{"compound": "Na2S2O6 (disodium dithionate)", "space_group": "P-31m", "method": "DFT (r2SCAN)", "ΔEf [eV per atom]": -1.68, "expt.": "Na2S2O6 (phase not stated): formation enthalpy -399.9 kcal/mol, or -1.734 eV/atom (298 K)"}
{"compound": "TiNb3In", "space_group": "C2/m", "method": "DFT (r2SCAN)", "ΔEf [eV per atom]": -0.03}
{"compound": "Hf4ZnGe", "space_group": "P4/mcc", "method": "DFT (r2SCAN)", "ΔEf [eV per atom]": -0.42}
{"compound": "Tl2Ga2Sb2O7", "space_group": "P-3m1", "method": "DFT (r2SCAN)", "ΔEf [eV per atom]": -1.52}
{"compound": "HfCu5Al7", "space_group": "Imm2", "method": "DFT (r2SCAN)", "ΔEf [eV per atom]": -0.31}
{"compound": "Sr3Ni2O6", "space_group": "I4/mmm", "method": "r2SCAN+U", "ΔEf [eV per atom]": -2.15}
{"compound": "Ti2CuSn", "space_group": "P4/mmm", "method": "DFT (r2SCAN)", "ΔEf [eV per atom]": -0.28}
{"compound": "PtBi2Te", "space_group": "R-3m", "method": "r2SCAN+rVV10", "ΔEf [eV per atom]": -0.18}
{"compound": "Y3ScCu2", "space_group": "Pmc2_1", "method": "DFT (r2SCAN)", "ΔEf [eV per atom]": -0.09}
{"compound": "Sc4MgPt5", "space_group": "P4/mmm", "method": "DFT (r2SCAN)", "ΔEf [eV per atom]": -1.24}
{"compound": "Y5Ir2Ag2", "space_group": "Cmce", "method": "DFT (r2SCAN)", "ΔEf [eV per atom]": -0.58}
{"compound": "MnIn2Cr2S6", "space_group": "C2/m", "method": "DFT (r2SCAN)", "ΔEf [eV per atom]": -0.84}
{"compound": "Ca8Pt2Ga", "space_group": "C2/m", "method": "DFT (r2SCAN)", "ΔEf [eV per atom]": -0.51}
{"compound": "LiV2O2F3", "space_group": "Cc", "method": "r2SCAN+U", "ΔEf [eV per atom]": -2.88}
{"compound": "Ag5CuCl8", "space_group": "I-4", "method": "r2SCAN+rVV10", "ΔEf [eV per atom]": -0.66}
{"compound": "ZnBrF", "space_group": "P2_1/c", "method": "r2SCAN+rVV10", "ΔEf [eV per atom]": -1.72}
{"compound": "Ti2FeAl2", "space_group": "I4_1/amd", "method": "DFT (r2SCAN)", "ΔEf [eV per atom]": -0.28}
{"compound": "WOBr4", "space_group": "I4/m", "method": "r2SCAN+rVV10", "ΔEf [eV per atom]": -0.99, "expt.": "WOBr4 (I4): formation enthalpy -551.5 kJ/mol (single crystal)"}
{"compound": "Y2Ru2Si", "space_group": "C2/c", "method": "DFT (r2SCAN)", "ΔEf [eV per atom]": -0.62}
{"compound": "CdNpVO6", "space_group": "C2/c", "method": "r2SCAN+U", "ΔEf [eV per atom]": -2.45}
{"compound": "Sc3ZrSb4", "space_group": "Cmmm", "method": "r2SCAN+rVV10", "ΔEf [eV per atom]": -1.04}
{"compound": "Mn3O2F6", "space_group": "Pc", "method": "r2SCAN+U", "ΔEf [eV per atom]": -2.46}
{"compound": "Ni4RhGa", "space_group": "P-1", "method": "DFT (r2SCAN)", "ΔEf [eV per atom]": -0.15}
{"compound": "CaMg6NiO8", "space_group": "P4/mmm", "method": "r2SCAN+U", "ΔEf [eV per atom]": -2.78}
{"compound": "La2Rh2Cu", "space_group": "Immm", "method": "DFT (r2SCAN)", "ΔEf [eV per atom]": -0.61}
{"compound": "NaBaUN3", "space_group": "C2/c", "method": "DFT (r2SCAN)", "ΔEf [eV per atom]": -1.06}
{"compound": "CsPuAu2Sb2", "space_group": "P-3m1", "method": "r2SCAN+rVV10", "ΔEf [eV per atom]": -0.68}
{"compound": "Hf4SiN2", "space_group": "Cmcm", "method": "DFT (r2SCAN)", "ΔEf [eV per atom]": -1.35}
{"compound": "Pb2AuNpO8", "space_group": "C2/m", "method": "DFT (r2SCAN)", "ΔEf [eV per atom]": -1.46}
{"compound": "Ti4InGaN2", "space_group": "P-6m2", "method": "DFT (r2SCAN)", "ΔEf [eV per atom]": -1.26}
{"compound": "Y2In3Sn3", "space_group": "Pmmm", "method": "DFT (r2SCAN)", "ΔEf [eV per atom]": -0.48}
{"compound": "Rb2AgNp3O12", "space_group": "R-3m", "method": "DFT (r2SCAN)", "ΔEf [eV per atom]": -2.39}